DFT results

rhombohedral Ba2BiTaO6, gap: HSE06, wavelength: 589, thickness: 500; an independent-particle absorption spectrum with spin-orbit coupling (PBE, with HSE06's shift); calculated energy of the absorption threshold above the fundamental gap, including spin–orbit interaction: 0.04 eV; difference in optical absorption threshold between polarizations including spin-orbit interaction: 0.02 eV; absorption coefficient α at λ = 589 nm (SOC included): 0.00 per μm; upper limit of solar power conversion efficiency (PCE) for a 500 nm film with SOC included: 3.5 %; SOC-included refractive index at a wavelength of 589 nm: 2.43; Δn (589 nm, with SOC): 0.019
cubic lithium zinc antimonide, gap: HSE06, wavelength: 2000, thickness: 500; an independent-particle absorption spectrum with spin-orbit coupling (r²SCAN, with HSE06's shift); calculated energy of the absorption threshold above the fundamental gap, including spin–orbit interaction: 0.66 eV; SOC-included refractive index at a wavelength of 2000 nm: 3.71; Δn (2000 nm, with SOC): 0.000
MgTeCl6 (R3, No. 146), gap: G0W0, wavelength: 230, thickness: 500; an independent-particle absorption spectrum with spin-orbit coupling (r²SCAN, with G0W0's shift); calculated energy of the absorption threshold above the fundamental gap, including spin–orbit interaction: 0.03 eV; SOC-included refractive index at a wavelength of 230 nm: 3.24; Δn (230 nm, with SOC): 0.590
BaYAgTe3 (Cmcm, No. 63), gap: HSE06, wavelength: 589, thickness: 500; an independent-particle absorption spectrum with spin-orbit coupling (r²SCAN, with HSE06's shift); calculated energy of the absorption threshold above the fundamental gap, including spin–orbit interaction: 0.72 eV; SOC-included refractive index at a wavelength of 589 nm: 3.20; Δn (589 nm, with SOC): 0.085